Calculated properties

Task: estimate the HSE06 on r²SCAN geometries result for an O atom (bonded to 3 In and 1 Ga at 1.92 to 2.47 Å) in low-density amorphous InGaZnO4 (5.24 g/cm³) (no defects, quench #6) (remark: such values missed their lab check; a learned potential made the glass).
Answer: ¹⁷O NMR quadrupolar coupling parameter C_Q 3.99 MHz